Calculated properties

| Crystal | Symmetry | System | Theory | Remark | Defect pairing energy (negative when pairing is favourable) [eV] |
|---|---|---|---|---|---|
| Al5 Cd1 Co6 Si3 | P31m | dopants far apart | PBEsol | doubtful | -0.013 |
| Ba2 O6 S1 Si2 Zn1 | P1 | dopants far apart | PET-OMAD-S (machine-learned potential) | - | 0.485 |
| In3 Mg19 Sn2 | P1 | middle dopant pair | LDA | doubtful: it includes the strain energy of another functional's geometry | 0.005 |
| As2 B5 Cu10 In5 S18 | P1 | dopants far apart | LDA | doubtful: it includes the strain energy of another functional's geometry | -0.094 |